Simulation summary

Sn2SiGe5 (P-42m) | r²SCAN | electronic DOS in a window of about ±0.4 eV centered on the Fermi energy 0.036 states/eV per atom | energy of mixing ΔE_mix (reference states: Si3Ge5 and Sn3Ge5, both in space group P-43m) 26.74 meV/atom
WTiC2 (R-3m) | LAK | electronic DOS in a window of about ±0.4 eV centered on the Fermi energy 0.309 states/eV per atom
TaVC2 (R-3m), Mo substitutional on vanadium, 25% Mo | LDA | electronic DOS in a window of about ±0.4 eV centered on the Fermi energy 0.429 states/eV per atom
Bi2Pt3S2 (I213) | PBE | electronic DOS in a window of about ±0.4 eV centered on the Fermi energy 0.245 states/eV per atom
Sn2CuAgNi4 (R-3m), Mn substitutional on Ni (next to 3 Ag, 1 Cu, 6 Ni and 4 Sn), 25% Mn | WC | electronic DOS in a window of about ±0.4 eV centered on the Fermi energy 0.642 states/eV per atom | spin polarization ratio near the Fermi energy -21.78 % | net spin magnetic moment per cell 3.738 μB | maximum atom-resolved spin moment 3.457 μB
Si4GeC3 (P-43m) | r²SCAN+D3(BJ) (remark: doubtful) | electronic DOS in a window of about ±0.4 eV centered on the Fermi energy 0.094 states/eV per atom
Sb4As3Br3 (P-1), Se substitutional on Br (next to 6 Sb), 1 in 9 | PBE+D3(BJ) | electronic DOS in a window of about ±0.4 eV centered on the Fermi energy 0.218 states/eV per atom
SnCSi4 (Cm) | PBEsol | electronic DOS in a window of about ±0.4 eV centered on the Fermi energy 0.186 states/eV per atom